First-principles data

formula, symmetry, case, method, result, experiment
trigonal K8Li8Pb7MnF48, "P312, No. 149", -, PBE0, calculated density 3.89 g/cc; ΔE vs. competing phases 2 meV/atom, -
orthorhombic Y3SiS2, "Immm, No. 71", -, DFT (r2SCAN), calculated density 4.39 g/cc; ΔE vs. competing phases -7 meV/atom; E_coh 5.70 eV atom⁻¹; DOS at EF 0.26 per eV per atom, -
CuPt2S4, Fd-3m, no spin, hybrid DFT (HSE06), calculated density 7.80 g/cc, -
CaCoC2, Amm2, -, DFT (r2SCAN), calculated density 4.06 g/cc; ΔE vs. competing phases 57 meV/atom; E_coh 5.63 eV atom⁻¹; DOS at EF 0.12 per eV per atom, -
monoclinic YZr5N6, "C2/m, No. 12", -, r2SCAN+rVV10, calculated density 7.06 g/cc; ΔE vs. competing phases 22 meV/atom; E_coh 7.27 eV atom⁻¹; DOS at EF 0.30 per eV per atom, -
rhombohedral AlSiS, "R-3m, No. 166", -, r2SCAN+rVV10, calculated density 2.26 g/cc; ΔE vs. competing phases 24 meV/atom; E_coh 4.56 eV atom⁻¹, -
monoclinic Ag2HgGeSeS3, "Cm, No. 8", -, DFT (r2SCAN), calculated density 5.77 g/cc; ΔE vs. competing phases 12 meV/atom; E_coh 2.95 eV atom⁻¹, -
orthorhombic VSi2, "Fddd, No. 70", -, DFT (r2SCAN), calculated density 4.74 g/cc; ΔE vs. competing phases 26 meV/atom; E_coh 5.09 eV atom⁻¹; DOS at EF 0.42 per eV per atom, "VSi2 (hexagonal, P6222): density = 4.5 g/cm³"